{"formula": "Ta2N", "sg": "P-31m", "case": "interstitial Cl, another low site, Cl next to 6 Ta and 1 N, host N displaced off the lattice sites, 2.06 Å from the nearest ideal Ta site", "xc": "DFT (r2SCAN)", "nearest Cl–Ta separation [Å]": 2.31, "nearest Cl–N separation [Å]": 2.73, "distance from Cl to the nearest N vacancy [Å]": 2.3}